DFT results

r²SCAN + Landauer transport run on F in bcc Mo (at the Σ13 (431)[-111] STGB), interstitial, 3.95 solute atoms per nm² (remark: this method missed its lab check on pure metals' clean boundaries; may not be converged) finished: change in specific resistance relative to the clean grain boundary = 0.303 fΩ m², areal resistance = 1.11 fΩ m², average electron reflection coefficient = 56.8 %, ballistic Landauer conductance per unit area = 0.5105 ×10¹⁵ S/m²